Computed values

Formula, Space group, Method, d_NN(Zn–Al) [Å], d_NN(Ba–Zn) [Å], d_NN(Ba–Al) [Å]
intermetallic Ba3Zn2Al4, "C2/m, monoclinic", DFT (r2SCAN), 2.57, 3.47, 3.52